Hf<sub>5</sub>CN<sub>4</sub> in #87, neutral vacant Hf site (VHf) (next to 2 C and 4 N), 30-atom cell, μ<sub>i</sub> = μ<sub>i</sub>(pure element)
functional: r2SCAN
remark: doubtful: it includes the strain energy of another functional's geometry
E<sub>f</sub>: 2.81 eV

YSc<sub>2</sub>AlN<sub>4</sub> in #160, neutral O interstitial (O<sub>i</sub>), 32-atom cell, μ<sub>i</sub> = μ<sub>i</sub>(pure element)
functional: vdW-DF2
remark: doubtful: it includes the strain energy of another functional's geometry
E<sub>f</sub>: 0.88 eV